First-principles data

Q: What does GGA-PBEsol give for tetragonal MnFe₈ intermetallic (space group I4/mmm)?
A: The average DOS within approximately ±0.2 eV of the Fermi level is 1.027 states/eV per atom, the spin polarisation near the Fermi level is 45.45 % and the maximum spin magnetic moment on a single atom is 2.114 μB.

Q: What does N12 give for tetragonal AgIn₄ intermetallic (space group I4/m)?
A: The average DOS within approximately ±0.2 eV of the Fermi level is 0.453 states/eV per atom.